Computed values

m-zirconium(IV) oxide, Y substitutional on Zr next to a C substitutional on O, charge +2, spin 1/2, on the O site with 3 Zr at a mean 2.09 Å, about C1 symmetry, nucleus: O with 4 Zr at 2.13 to 2.32 Å, 2.59 Å from the atom with the most spin by DD-PBE0 on HSE06 geometries → a<sub>iso</sub>(¹⁷O) -7.62 MHz, anisotropic part b of the ¹⁷O hyperfine interaction (A∥ = a<sub>iso</sub> + 2b) -2.26 MHz, ¹⁷O C<sub>Q</sub> -1.05 MHz, local spin population from Voronoi analysis 0.018 electrons
hafnium zirconate (HfZrO<sub>4</sub>) [Pc], Ta substitutional on Hf next to a C substitutional on O, polar orthorhombic phase, Hf and Zr in alternate (001) planes, charge 0, spin 1/2, on the O site with 2 Hf and 1 Zr at a mean 2.11 Å, about C1 symmetry, nucleus: O with 1 Hf at 2.05 Å, 1 Ta at 2.11 Å and 1 Zr at 2.19 Å, 2.69 Å from the atom with the most spin by DD-PBE0 on HSE06 geometries (remark: this charge is never the stable one) → a<sub>iso</sub>(¹⁷O) -9.89 MHz, anisotropic part b of the ¹⁷O hyperfine interaction (A∥ = a<sub>iso</sub> + 2b) -6.74 MHz, ¹⁷O C<sub>Q</sub> 2.09 MHz, local spin population from Voronoi analysis 0.041 electrons
m-hafnium(IV) oxide, vacancy on the O sublattice next to a Sr substitutional on Hf, charge -1, spin 1/2, on the O site with 3 Hf at a mean 2.08 Å, about C1 symmetry, nucleus: O with 3 Hf at 2.05 to 2.16 Å, 3.72 Å from the atom with the most spin by PBEsol on HSE06 geometries → a<sub>iso</sub>(¹⁷O) -9.18 MHz, anisotropic part b of the ¹⁷O hyperfine interaction (A∥ = a<sub>iso</sub> + 2b) -1.31 MHz, ¹⁷O C<sub>Q</sub> 1.28 MHz, local spin population from Voronoi analysis 0.039 electrons
α-aluminum(III) oxide, S substitutional on O, charge +1, spin 1/2, about C2 symmetry, nucleus: O with 4 Al at 1.84 to 2.06 Å, 2.74 Å from the atom with the most spin, mean of 2 alike by r²SCAN on HSE06 geometries (remark: this charge is never the stable one; in a test radical the isotropic part was over 25% off the all-electron value) → a<sub>iso</sub>(¹⁷O) -3.32 MHz, anisotropic part b of the ¹⁷O hyperfine interaction (A∥ = a<sub>iso</sub> + 2b) -2.56 MHz